Computed values

Hf2Si (I4/mcm), interstitial Hf; RPBE + transition-state theory with r²SCAN vibrations (remark: the same calculation in r2SCAN missed its lab check on diffusion in compounds; a lower path may exist); log10(D_defect,c / cm² s⁻¹) at 300 °C -9.0